Simulation summary

Compound & Symmetry & Case & experimental value & Method & Calculated widest band gap in the vicinity of the Fermi level [eV] & Calculated energy of the lowest unoccupied state relative to the highest occupied state [eV] \\
\hline
21R-carborundum & - & - & band gap 2.86 eV (21R, 4.2 K, indirect, exciton gap (exciton binding energy not added)) & DFT (LDA) & 1.812 & 1.812 \\
Cs$_4$SnS$_4$ & P$\bar{4}$3m, cubic & Cl substituting for S, 1 out of 16 & - & WC & 1.006 & 0.438 \\
Cd$_2$TeSe & P$\bar{4}$m2, tetragonal & neutral vacant Te site, 32-site supercell & - & DFT (r2SCAN) & 1.272 & 1.272 \\
Ca$_2$BiNbO$_6$ & Amm2, orthorhombic & - & - & hybrid DFT (HSE06) & 4.243 & 4.243 \\
SiCO$_4$ & P2, monoclinic & neutral vacant O site (site 3 of 6), 36-site supercell & - & r2SCAN0 & 6.141 & 6.141 \\
Cs2HF & R-3m & - & - & HSE06@PBE & 4.350 & 4.350 \\
beta-Si3N4 & P63/m & C substituting for N (site 1 of 2), 1 in 16 & undoped Si3N4 (amorphous): band gap 5.0 eV (approximate value) & DFT-PBE & 2.820 & 0.698 \\
YScAl4N6 & Cm & C substituting for N (next to 2 Al), 16.7% C & - & rSCAN & 1.044 & 0.173 \\
lithium hexafluorohafnate & P$\bar{3}$1m, trigonal & neutral interstitial Hf, 27-site supercell & - & HSE06@PBE & 5.596 & 1.487 \\
2H-WSe2 & P63/mmc & neutral Se vacancy, 24-atom cell & undoped WSe2 (2H, P63/mmc): band gap 1.2 eV (bulk, indirect) & DFT-PBE & 0.589 & 0.589 \\
Hf$_2$Si$_3$C$_5$ & P3m1, trigonal & - & - & DFT (r2SCAN) & 1.477 & 1.477 \\
aluminium nitride & F$\bar{4}$3m, cubic & neutral interstitial Li, 32-site supercell & undoped AlN (zincblende, F-43m): band gap 5.4 eV (0 K) & DFT-PBE & 3.211 & 0.000 \\